Calculated properties

formula & symmetry & case & method & result \\
\hline
lithium orthoniobate & I4/mmm, #139 & - & PBEsol & a-axis length 4.097 Å; lattice parameter c 8.436 Å; ρ 4.168 g/cc; average nearest-neighbor distance 2.000 Å \\
Co₃Ga₂Al & I4/mmm, #139 & I4/mmm ordering, 56% unlike pairs & SevenNet-0 (machine-learned potential) & relative energy E_rel (reference: P4/mmm ordering) 0.458 meV per atom \\
In₆NSb₂PAs₂ & Cm, #8 & (001) plane strained biaxially by +2.4% & r2SCAN & volume 28 Å³/atom \\
CrPt₂Al & P4/mmm, #123 & - & r2SCAN & ρ 13.32 g/cc; average nearest-neighbor distance 2.709 Å; a-axis length 3.998 Å; lattice parameter c 3.658 Å; average Al-site bond length (12 nearest neighbors) 2.749 Å \\
Sc3RuCoGa4 & P-6 & - & r2SCAN & density of states within about 0.2 eV of the Fermi energy 0.551 states/eV per atom \\
Hf₄Ta₄Ti₇Mn & P4̄3m, #215 & - & SevenNet-l3i5 (machine-learned potential) & bulk modulus 128 GPa \\
Hf₂ZrFe₄Ge₄ & Immm, #71 & - & MACE-MPA-0 (machine-learned potential) & volume 15 Å³/atom \\
GeC₂N₂Se₂ & P1̄, #2 & - & mBJ & calculated energy band gap 2.4 eV \\